* Pd5TlSe [P4/mmm], (001) surface: DFT-r2SCAN H adsorption energy (r2SCAN) -0.89 eV, r²SCAN adsorption energy of CO -1.906 eV, atomic hydrogen adsorption energy minus CO adsorption energy from the r²SCAN meta-GGA 1.02 eV
* Ta$_{11}$CaSi$_{24}$ [No. 5]: DFT-r2SCAN shear modulus 141 GPa, elastic modulus (E) 336 GPa
* lead-tin yellow type I (Pb$_2$SnO$_4$) [No. 135]: r2SCAN (on a learned potential's structures, which DFT didn't relax again where its forces were small, with any size correction from that potential's own relaxations) O vacancy migration barrier along the lowest-energy path 0.61 eV
* Ag$_2$LaTl$_2$Te$_4$ [No. 12]: r2SCAN+rVV10 computed band gap 0.00 eV
* Sc2PtSi [Amm2]: DFT-r2SCAN ΔH$_f$ -1.09 eV per atom
* Gd2AgO4 [Cmce]: DFT-r2SCAN magnetic moment per atom 0.00 Bohr magnetons per atom
* MoZrN [No. 129], (1 1 0)-oriented surface: DFT (LDA) surface energy γ 2.29 J/m2
* Lu17Al6VO36 [P1]: DFT-r2SCAN ρ$_{calc}$ 8.53 g/cm^3, energy above the convex hull of competing phases 43 meV atom⁻¹, atomization energy per atom 7.01 eV per atom
* CdMg$_3$Se$_4$ [No. 215], point defect $\mathrm{Tl_{Cd}}$: r2SCAN+rVV10, against HSE06's band edges position of the defect's donor level below E$_{CBM}$ 1.10 eV, acceptor level above the VBM 2.44 eV, deepest defect level measured from the nearest band edge 1.10 eV
* TmLiTe$_2$ [No. 164]: r2SCAN+rVV10 ρ$_{calc}$ 6.47 g/cm^3, energy above the convex hull of competing phases -45 meV atom⁻¹
* InHgPSe [No. 160]: DFT-HSE06 computed band gap 0.64 eV
* wolframite InTaO4 [P2/c], neutral O vacancy, O-rich: r2SCAN+rVV10 energy of formation 5.25 eV
* Al$_{16}$Bi$_8$Se$_{31}$S [No. 1]: HSEsol ΔH$_f$ -0.85 eV per atom
* Ga$_2$Ni$_6$Nd$_3$ [No. 229], (3 1 0)-oriented surface, nonmagnetic calculation: DFT-r2SCAN surface energy γ 1.36 J/m2
* Pb$_3$GeTe$_4$ [No. 123]: DFT-HSE06 computed minimum vertical gap between the valence and conduction bands 0.90 eV, computed energy gap including spin-orbit interaction 0.08 eV
* NiTi$_4$C$_2$ [No. 139]: DFT-r2SCAN compression modulus 181 GPa
* Pd$_5$Te$_2$ [No. 12]: DFT-r2SCAN magnetic moment per atom 0.00 Bohr magnetons per atom
* GdBiS3 [R3c]: DFT-r2SCAN ρ$_{calc}$ 5.70 g/cm^3, energy above the convex hull of competing phases 38 meV atom⁻¹, atomization energy per atom 4.39 eV per atom
* Sc5SbSe4 [Immm], (105) surface: r2SCAN+rVV10 surface energy γ 0.62 J/m2
* VBa$_2$O$_4$ [No. 14]: r2SCAN+U+rVV10 (remark: the magnetic order is undecided) magnetic moment per atom 0.14 Bohr magnetons per atom
* Mn3Co4Al [I4/mmm], (314) surface: DFT-r2SCAN surface energy γ 2.56 J/m2
* wurtzite-derived β-copper gallium oxide, (1 0 0)-oriented surface: HSE06, as a correction to r2SCAN electron affinity (EA) from the HSE06 hybrid functional 4.60 eV, IP (HSE06, most stable facet) 6.16 eV
* chalcopyrite SnMgAs$_2$ [No. 122], (1 1 0)-oriented surface: DFT-r2SCAN ionisation energy 5.43 eV
* Al$_2$Ni$_6$Gd$_3$ [No. 229]: DFT-r2SCAN maximum local moment m$_{max}$ 7.10 μ_B, magnetic polarization J 1.48 T, unsigned degree of spin polarisation at E$_F$ 32 %, lowest energy among non-FM spin configurations, referenced to FM 9 meV per magnetic atom